DFT results

[unimolecular rate theory on CCSD(T)//PBE0-D3(BJ)] gaseous Al(Me-amd)(CH3)2, 10 Pa in 100 Pa of N2, Me-amd: N,N'-dimethylacetamidinate (remark: the same calculation in ωB97M-V missed its lab check on main-group rates): log10 of an upper bound on the total one-step unimolecular decomposition rate in s⁻¹ at 100 °C = -22.2, log10 of an upper bound on the total one-step unimolecular decomposition rate in s⁻¹ at 200 °C = -14.3, log10 of an upper bound on the total one-step unimolecular decomposition rate in s⁻¹ at 300 °C = -8.6, log10 of an upper bound on the total one-step unimolecular decomposition rate in s⁻¹ at 400 °C = -4.4, temperature for an upper-limit total one-step unimolecular decomposition rate of 0.01 s⁻¹ = 475 °C
[harmonic transition-state theory on optB88-vdW//rev-vdW-DF2] formation of CCCC* and adsorbed atomic carbon from CCCCC* on Ru/Si-terminated RuSi(110) (structure type CsCl) (remark: the same calculation in rev-vdW-DF2 missed its lab check on barriers; the surface itself rearranges): log10 of the reverse reaction rate per site in s⁻¹ at unit coverages and 300 °C = -0.6